r2SCAN meta-GGA run on orthorhombic LaCoIr (Imma, #74) finished: average distance from Co to its 6 nearest neighbors = 2.624 Å
r2SCAN meta-GGA run on monoclinic Cu₂CoIrS₄ (Pm, #6) finished: average distance from Co to its 6 nearest neighbors = 2.286 Å